Computed values

An In atom (bonded to 5 O; to 6 O without the defect; 2.90 Å from the defect) at interstitial H (charge +1; as a hydroxyl; nearest metals Zn at 2.4 Å, In at 2.7 Å, In at 2.9 Å, Zn at 2.9 Å and In at 2.9 Å) in amorphous InGaZnO4 (a-InGaZnO4) was studied in r2SCAN meta-GGA (remark: such values missed their lab check, which had only other elements; a learned potential made the glass; includes a lasting rearrangement of the glass), where its quadrupole coupling constant C_Q of ¹¹⁵In equals 248 MHz and its ηQ equals 0.74.